r²SCAN+SOC predicts that W5Ru3 (P-4m2, no. 115) has a ΔE_f of 0.13 eV atom⁻¹.